We ran DFT (r2SCAN) on MnRhAs [P4/nmm] and found that its magnetic moment is 1.2 μB per atom.
We ran DFT (r2SCAN) on CaPtSi3 [Cmmm] and found that its magnetic moment is 0.0 μB per atom.